Calculated properties

BaTa<sub>2</sub>O<sub>6</sub> [P4/mmm] was studied in DFT (r2SCAN), where its net magnetization equals 0.00 μB per atom. Within r2SCAN+rVV10, AlWSiON<sub>3</sub> [P3m1] (temperature: 300) is found to have a maximum directional lattice thermal conductivity at room temperature from the Boltzmann transport equation with r2SCAN of 228.85 W/m-K, a lattice contribution to the thermal conductivity at room temperature (directional average, single isotope per element, r2SCAN + BTE) of 164.42 W/m-K, a r2SCAN BTE 4ph share of heat-carrying phonon scattering at room temperature of 1.3 %, a phonon MFP at 50% of cumulative κ<sub>L</sub> at room temperature from the Boltzmann transport equation with r2SCAN of 177.3 nm, a lattice thermal conductivity along the a axis at room temperature from the Boltzmann transport equation with r2SCAN of 228.85 W/m-K and a lattice thermal conductivity along the b axis at room temperature (BTE, r2SCAN) of 228.85 W/m-K. Within DFT (r2SCAN), CdZnSb<sub>4</sub> [P4<sub>1</sub>] is found to have a net magnetization of 0.00 μB per atom. the YTaIr<sub>2</sub>Sb<sub>2</sub>(001) surface [Pmn2<sub>1</sub>] was studied in DFT (r2SCAN) (remark: may be polar), where its surface energy equals 1.73 J m⁻². Lu<sub>2</sub>Cu<sub>6</sub>In<sub>3</sub>GaO<sub>12</sub> [P-31m] was studied in r2SCAN+U, where its V/N equals 13.5 Å3/atom. calcite-type AlBO3 [R-3c] (temperature: 300, grain: 20) was studied in Boltzmann equation in PET-MAD, on a structure that the potential relaxed and DFT didn't, where its mean LTC in 20 nm grains at room temperature from Boltzmann transport calculations using a machine-learned force field equals 15.16 W/m-K. Within DFT (r2SCAN), La<sub>2</sub>WO<sub>6</sub> [Pmn2<sub>1</sub>] is found to have a shear modulus of elasticity of 49 GPa and an elastic modulus of 131 GPa. Within r2SCAN+U, WMoO<sub>6</sub> [R3] is found to have a V/N of 13.4 Å3/atom.